{"formula": "a-GaZnO (Ga:Zn = 1:1)", "case": "Zn atom (bonded to 4 O; 3.22 Å from the defect) at an O vacancy (charge 0; the missing O was bonded to 3 Ga; nearest metals Ga at 1.5 Å, Ga at 1.9 Å, Ga at 2.1 Å, Zn at 3.2 Å and Zn at 3.6 Å)", "xc": "HSE06 on r2SCAN geometries", "remark": "such values missed their lab check; a learned potential made the glass; includes a lasting rearrangement of the glass; the sign means little, as η is near 1", "zinc-67 quadrupolar coupling C_Q [MHz]": 26.4}
{"formula": "gas-phase dissociative electron attachment e⁻ + Y(OH)(OiPr)2 → Y(OiPr)2 + OH⁻", "xc": "PBE0-D3(BJ)//ωB97X-D3(BJ)", "remark": "not checked against measurements", "thermochemical reaction threshold ΔE(0 K) [eV]": 3.46}
{"formula": "fivefold-coordinated site on FeF3(01-12)", "case": "reaction Fe* + 3 F* + 2 Sn(acac)2(g) → Fe vacancy + FeF(acac)2(g) + 2 SnF(acac)(g) at a top Fe atom (originally bonded to 5 F), 1.33 nm^2 surface supercell", "xc": "r2SCAN+rVV10", "remark": "this method missed its lab check on which materials etch", "energy change of the overall reaction per etched atom [eV]": 3.22}
{"formula": "GaN (0001) slab carrying 0.75 F per top Ga", "case": "reaction Ga(hfac)* + F* + Hhfac(g) → Ga(hfac)2* + HF(g) at a top Ga atom (originally bonded to 3 N and 3 F), 1.40 nm^2 surface supercell", "xc": "HSE06-D3(BJ)//r2SCAN+rVV10", "remark": "not checked against measurements; a state may be metastable; crowded by its periodic images; the polar slab has an unscreened field", "energy of reaction for ligand uptake [eV]": 1.99}
{"formula": "hydroxyl-covered m-HfO2(-111) with terminal OH at 2.3/nm², bridging OH at 2.3/nm² and H2O at 2.3/nm²", "case": "Hf atom (bonded to 4 N, and to O of the surface) of intact adsorbed Hf(NEtMe)4, 0.76 nm⁻² coverage", "xc": "PBEsol ΔSCF on r2SCAN+rVV10 geometries", "remark": "its lab check passed, but had no case like this; at best metastable, as a reacted form is lower; a bond of the surface opens; less sure for a transition metal in a compound", "XPS chemical shift of Hf 4f7/2 from the substrate component [eV]": -0.66}
{"formula": "gaseous BCl3(NMe3)", "case": "name: trichloro(trimethylamine)boron", "xc": "binary-encounter-Bethe (BEB) theory on Hartree-Fock orbitals with an ωB97M-V threshold", "remark": "this method missed its lab check", "total electron-impact ionization cross section at the peak [Å²]": 20.9}
{"formula": "CH3N(CH3)CH2CHCH2(ads) on Ni2Al3(10-11) with Al termination", "xc": "RPBE//rev-vdW-DF2", "remark": "the same calculation in rev-vdW-DF2 missed its lab check", "E_ads (negative if bound) [eV]": -1.37, "ΔE_f (vs. CH4(g), NH3(g), H2(g)) [eV]": 4.80}
{"formula": "SiH3CH3* → SiH2CH3* + H* on Cl-precovered, Si-terminated NbSi2(10-12) (9.1 Cl/nm²)", "case": "cell cross-section 1.53 nm^2", "xc": "optB88-vdW//rev-vdW-DF2", "remark": "the same calculation in rev-vdW-DF2 missed its lab check on clean surfaces' barriers; the layer has a lower arrangement that the search missed; the surface itself rearranges; the layer rearranges into a higher form than its reference, and a lower one may exist; the search may have missed a lower arrangement of the layer; may include a further rebuilding of the surface; the barrier may be far too high, as the top wasn't joined to the reactant; getting through the layer probably has a higher barrier; no saddle, as the path falls straight to the products", "energy of the highest point on the proposed path relative to the gas-phase reactant [eV]": 0.27}
{"formula": "amorphous Al2O3 with an amorphous HfO2 overlayer", "case": "O atom (bonded to 2 Hf at 1.93 to 1.96 Å with an angle of 151°; 4.8 Å from the defect's centre; 4.7 Å into the amorphous HfO2 from the interface) at an O vacancy (charge 0; 0.5 Å into the amorphous HfO2 from the interface) in a stack", "xc": "HSE06 ΔSCF", "remark": "atoms' shifts narrowly missed their lab check; one small model of the interface", "O 1s chemical shift from the average binding energy in the bulk-like region of the amorphous HfO2 in the absence of the defect [eV]": -0.39}
{"formula": "amorphous multicomponent oxide with In, Ga and Zn cations in a mole ratio of 2:3:1", "case": "O atom (bonded to 2 In and 1 Ga; 3.29 Å from the defect) at an O vacancy holding two H (charge +2; as one H on metal and a hydroxyl; the missing O was bonded to 2 In and 1 Ga; nearest metals Ga at 1.8 Å, In at 2.1 Å, In at 2.5 Å, Ga at 2.9 Å and Zn at 3.1 Å)", "xc": "HSE06 on r2SCAN geometries", "remark": "such values missed their lab check; a learned potential made the glass", "oxygen-17 quadrupolar coupling C_Q [MHz]": 5.49}
{"formula": "bare Si0.5Ge0.5(100), with buckled dimers (p(2×2))", "case": "O atom (bonded to O, and to Si of the surface) of intact adsorbed O3, coverage 0.82 per nm²", "xc": "r2SCAN on r2SCAN+rVV10 geometries", "remark": "one random arrangement of the alloy; at best metastable, as a reacted form is lower; less sure, as electrons probably drifted into a level that the hole pulls down", "final-state Bader charge of O, including the core-hole charge [e]": -0.56, "increase in the adsorbate's Bader electron population with the core hole (an overestimate of the charge transfer)": 0.48}
{"formula": "α-AlF3(01-12) decorated with a single added AlF3 unit", "case": "reaction Al* + 3 F* + NH3(g) → AlF2(NH2)(g) + HF(g) at the added Al atom (originally bonded to 5 F), 1.92 nm^2 surface supercell", "xc": "r2SCAN+rVV10", "remark": "this method missed its lab check on which materials etch", "energy change of the overall reaction per etched atom [eV]": 4.37}
{"formula": "Ru(0001) with 0.25 ML of O in hcp hollows, (2×2)", "case": "band of the antisymmetric C-H stretch of CH3 bonded to C (2 modes per cell) at the reacting site after the step Pt(MeCp)Me3 → Pt(MeCp)Me2* + Me*, supercell cross-section 1.0 nm²", "xc": "rev-vdW-DF2", "remark": "not checked against measurements; the product may have lower forms", "surface-normal component of the infrared intensity per cell [km/mol]": 2.1}
{"formula": "initially bare Mo(211), after adsorbing 2.1 S per nm²", "case": "reaction S(g) → S(surface), 0.97 nm² cell", "xc": "r2SCAN+rVV10", "remark": "this method missed its lab check; r2SCAN+rVV10's magnetism here may be an artefact", "average reaction energy from zero to this coverage [eV]": -6.23}
{"formula": "a-GaZnO (Ga:Zn = 1:2)", "case": "O atom (bonded to 2 Ga and 2 Zn; 2.86 Å from the defect) at an O vacancy holding two H (charge 0; as two H on metals; the missing O was bonded to 2 Ga and 1 Zn; nearest metals Zn at 1.7 Å, Ga at 2.3 Å, Ga at 2.3 Å, Zn at 3.4 Å and Ga at 3.4 Å)", "xc": "HSE06 on r2SCAN geometries", "remark": "such values missed their lab check; a learned potential made the glass", "oxygen-17 quadrupolar coupling C_Q [MHz]": -2.16}
{"formula": "the reaction SiOC(CH3)(CHC(CH3)(O))* → acac* + Si* on Sc/Si-terminated ScSi(010) (axes c < a < b)", "case": "acac: acetylacetonate", "xc": "harmonic transition-state theory on optB88-vdW//rev-vdW-DF2", "remark": "the same calculation in rev-vdW-DF2 missed its lab check on barriers", "lg(k_fwd/s⁻¹) at 200 °C": 11.0, "lg(k_fwd/s⁻¹) at 300 °C": 11.4, "lg(k_fwd/s⁻¹) at 400 °C": 11.6, "log10 of the reverse rate coefficient in s⁻¹ per surface site at 300 °C, for unit coverages of the reacting species": 3.2}
{"formula": "beta-Ga2O3", "sg": "C2/m", "case": "N on O's site next to a vacancy of O, on the O site with 4 Ga neighbours at a mean 2.01 Å and the O site with 4 Ga neighbours at a mean 2.01 Å, net spin 1 μB at charge +2 and 0 μB at charge +1, in a metastable form at charge +2", "xc": "HISS", "remark": "such values missed their lab check", "vertical transition energy for radiative electron capture, initial charge state +2 [eV]": 1.91, "vertical photoionisation energy for electron release from charge state +1 [eV]": 5.25}
{"formula": "polar orthorhombic (Pca21) ZrO2 with Y on 12.5% of the cation sites and compensating vacancies on 3.12% of the O sites", "case": "(001) film at 0% biaxial strain, one quasi-random Zr28Y4O62 cell, single domain, axis 1 the long one and 3 along the polarization as counted from fluorite", "xc": "r2SCAN+rVV10", "remark": "not checked against measurements; a more distorted form of the stress-free polar phase is lower", "e33 [C/m²]": -1.02, "e31 [C/m²]": -0.22, "e32 [C/m²]": -1.24, "e15 [C/m²]": 0.03, "e24 [C/m²]": 0.78}
{"formula": "zircon-type ZrSiO4", "case": "missing silicon atom, spin-polarized, total moment 0 μB at charge state -2 and 1 μB at charge state -3, not the lowest-energy structure but a metastable one at charge state -3", "xc": "DFT-r2SCAN", "remark": "one charge is never the lowest (negative U); this method missed its lab check", "(3-/2-) defect level above the top of the valence band [eV]": 4.86, "(3-/2-) defect level below the bottom of the conduction band [eV]": 0.38}
{"formula": "amorphous InGaZnO4 with 6.9 OH per nm²", "case": "band of the bend of OH bonded to Ga and Ti (the higher in wavenumber of 2 such; one mode per cell) at the reacting site after the step O-H* + TiCl4 → O-TiCl3* + HCl, 1.2 nm² cell", "xc": "r2SCAN+rVV10", "remark": "such values missed their lab check in r2SCAN+rVV10; one small patch, and a learned potential made the glass; the product may have lower forms", "harmonic frequency ω [cm-1]": 890, "harmonic wavenumber ν̃ of the deuterated analogue (D instead of H) [cm-1]": 691}
{"formula": "amorphous In2O3", "case": "H on metal at an O vacancy holding two H (charge 0)", "xc": "DFT-r2SCAN", "remark": "such values missed their lab check, which had only other elements; a learned potential made the glass; some sites aren't minima in HSE06; some sites include a lasting rearrangement of the glass", "²H nuclear quadrupole coupling constant C_Q (mean absolute value, 14 sites) [MHz]": 0.050, "lower end of the range of ²H C_Q magnitudes at 14 sites [MHz]": 0.020, "highest absolute value of C_Q(²H) across 14 sites [MHz]": 0.068, "standard deviation (1σ) of the magnitude of the ²H quadrupolar coupling constant C_Q over 14 sites [MHz]": 0.012, "mean abs(C_Q) of ²H over 8 sites coordinated by 2 In [MHz]": 0.054, "mean abs(C_Q) of ²H over 4 sites coordinated by 3 In [MHz]": 0.039}
{"formula": "SiCl3CH3* → CH3* + SiCl3* on Si-terminated Mo5Si3(110)", "xc": "RPBE//rev-vdW-DF2", "remark": "a lower path, on which other bonds change too, may exist; only an estimate, as no saddle converged; the reactant is unbound in this method, so this means little", "reaction barrier measured from the adsorbed reactant [eV]": 1.84}
{"formula": "amorphous multicomponent oxide with In, Ga and Zn cations in a mole ratio of 4:1:1", "case": "O atom (bonded to 3 In and 1 Zn; 3.42 Å from the defect) at an O vacancy with one H 2.6 Å away (charge -1; as H on metal; the missing O was bonded to 3 In and 1 Zn; the metals nearest to the vacant site are Ga at 1.7 Å, In at 1.7 Å, In at 2.5 Å, In at 2.9 Å and Zn at 3.2 Å)", "xc": "LAK on r2SCAN geometries", "remark": "such values missed their lab check; a learned potential made the glass; metals trap two of the electrons, and in HSE06 such forms are almost never as stable as charge +1", "oxygen-17 quadrupolar coupling C_Q [MHz]": 2.03}
{"formula": "SiH2Cl2 adsorbed on the CO-precovered Si-terminated Mo3Si(110) surface (3.0 CO/nm²)", "case": "cell cross-section 1.35 nm^2", "xc": "rev-vdW-DF2", "remark": "an adsorbed state may be short-lived; it may split as it lands", "adsorbate net charge from Bader charge analysis [e]": -0.46, "ΔΦ_ads [eV]": 0.18, "maximum harmonic vibrational wavenumber of the adsorbate [cm-1]": 1532}